Co2TiSi [Fm-3m, No. 225]; r²SCAN; TDDFT absorption depth at 30.4 nm 10.2 nm; TDDFT absorption depth at 58.4 nm 11.0 nm; TD-DFT reflectivity R at λ = 30.4 nm 1.8 %; TD-DFT reflectivity R at λ = 58.4 nm 15.8 %
Si3C [P-4m2, No. 115]; r²SCAN; TDDFT absorption depth at 30.4 nm 105.9 nm; TDDFT absorption depth at 58.4 nm 31.9 nm; TD-DFT reflectivity R at λ = 30.4 nm 0.35 %; TD-DFT reflectivity R at λ = 58.4 nm 11.9 %
silicon pyrophosphate (SiP2O7) [P63/m, No. 176]; r²SCAN; TDDFT absorption depth at 30.4 nm 21.6 nm; TDDFT absorption depth at 58.4 nm 6.9 nm; TD-DFT reflectivity R at λ = 30.4 nm 0.91 %; TD-DFT reflectivity R at λ = 58.4 nm 12.6 %
EuB2S4 [P21/c]; r²SCAN; TDDFT absorption depth at 30.4 nm 54.6 nm; TDDFT absorption depth at 58.4 nm 12.5 nm; TD-DFT reflectivity R at λ = 30.4 nm 0.56 %; TD-DFT reflectivity R at λ = 58.4 nm 9.2 %